Computed values

Calculations on Co-for-Al substitution at the CSL interface of Al$_{3}$Sc(111) and WC-type TaN(0001) (Ta-terminated) (solute at an Al site, 1.1 Å from the interface plane, 0.87 nm² of interface per solute atom, matching 1:4 surface unit cells, rotated 0°, TaN at -1.6% and -1.6% strain) with r2SCAN (remark: not checked against measurements; an idealized interface, with no sites tried inside the TaN) yield a segregation energy E$_{seg}$ (zero: solute substituting in bulk Al$_{3}$Sc, negative: bound) of 0.62 eV.

Calculations on W occupying a Sc site at the coincidence-site-lattice Σ3 (112)[1$\bar{1}$0] symmetric tilt boundary in L1_2 Al$_{3}$Sc (Sc substitutional site, 3.5 Å off the boundary plane, 1 solute/1.64 nm²) with r2SCAN (remark: not checked against measurements) yield a segregation energy E$_{seg}$ (zero: solute substituting in bulk Al$_{3}$Sc, negative: bound) of -0.62 eV.